DFT results

1. bare buckled-dimer Si(100)-p(2×2) surface, band of the symmetric C-H stretch of CH3 bonded to N (the lower in wavenumber of 2 such; 3 modes per cell) at the reacting site after the step Hf(NEtMe)4 → Hf(NEtMe)3* + NEtMe*, cell covering 1.2 square nanometres: r2SCAN+rVV10 (remark: the product may have lower forms) average length of the stretching bonds 1.101 Å, longitudinal Cartesian force constant between the bonded atoms 27.6 eV/Å²
2. α-cristobalite SiO2(101) slab bearing 4.9 single silanols (≡Si-OH) per square nanometer of surface, band of the Si-O stretch of OH bonded to Si (mixed with the bend of OH bonded to Si; motion of the slab's own bonds; 3 modes per cell) at the reacting site before the step O-H* + MoOCl4 → O-MoOCl3* + HCl, cell covering 1.6 square nanometres: PBEsol average length of the stretching bonds 1.642 Å